Calculated properties

Within hybrid DFT (HSE06), Ba7SrBi4Al4O24 (P-43m) is found to have a computed energy gap of 1.27 eV.

Be4Si2C5 (P-3m1) was studied in DFT (r2SCAN), where its shear modulus equals 130 GPa and its Young's modulus of elasticity equals 321 GPa.

GaAl2C (P3m1) was studied in DFT (PBEsol), where its shear modulus equals 57 GPa and its Young's modulus of elasticity equals 146 GPa.

cesium aluminum telluride (CsAl₃Te₅) (P2₁/c) was studied in r2SCAN+rVV10, where its mean atomic volume equals 36.8 A^3/atom.

NbNOF6 (P-1) was studied in the Bethe-Salpeter equation for an X-ray absorption spectrum (on r2SCAN's bands), where its O K-edge XANES first-peak cross section (BSE) equals 9.99 Mb.

Within r2SCAN+rVV10, the (145̄0) surface plane of Pb₄Bi₃ intermetallic (R3̄) is found to have a surface formation energy of 0.48 J m-2.

Within r2SCAN+rVV10, KMo₂NaO₁₂V₂ (P1) is found to have a ρ of 3.97 g/cm^3 and a cohesive energy (E_coh) of 5.52 eV atom⁻¹.

molybdenum(VI) oxide (MoO₃) (R3̄) was studied in DFT (r2SCAN), where its bulk modulus equals 34 GPa.